First-principles data

* YNbS4 (P2/c): HSE06 mean bond length between the Y site and its 8 nearest neighbours 2.846 Å
* Nb1 O4 Y1 (P2/c): r2SCAN mean bond length between the Y site and its 8 nearest neighbours 2.362 Å